DFT results

- am-SiO2 with a surface OH concentration of 4.1 per nm², Si atom (in C3H7Cl2Si; bonded to C and 2 Cl, and to O of the surface) of the adsorbed product of the step O-H* + Si(nPr)Cl3 → O-Si(nPr)Cl2* + HCl, at a coverage of 0.69/nm²: HSE06 ΔSCF on r2SCAN+rVV10 geometries (remark: not checked against measurements; one small patch, and a learned potential made the glass; the surface is metastable, as it has a lower form; the product may have lower forms) core-level Si 2p3/2 binding-energy shift (relative to Si bonded to C and 3 Cl in gaseous Si(nPr)Cl3) -0.43 eV
- bare Ru(0001), Si atom (in Cl3Si; bonded to 3 Cl, and to 2 Ru of the surface) of reacted SiCl4 (split into Cl3Si (on Ru) and Cl (on Ru)), coverage 0.99 per nm²: RPBE ΔSCF on r2SCAN+rVV10 geometries (remark: not checked against measurements; other products may be lower) shift in Si 2p3/2 core ionisation energy (binding energy plus adsorbate-free surface work function) relative to silicon attached to 4 Cl in SiCl4 gas -3.73 eV
- hydroxyl-terminated α-Al2O3(0001) at a bridging OH coverage of 15.3 nm⁻², Si atom (in C8H11O2Si; bonded to 2 O and C, and to O of the surface) of the adsorbed product of the step O-H* + SiPh(OMe)3 → O-SiPh(OMe)2* + MeOH, at a coverage of 0.73/nm²: HSE06 ΔSCF on r2SCAN+rVV10 geometries (remark: not checked against measurements; the product may have lower forms) core-level Si 2p3/2 binding-energy shift (relative to Si bonded to 3 O and C in gaseous SiPh(OMe)3) -0.82 eV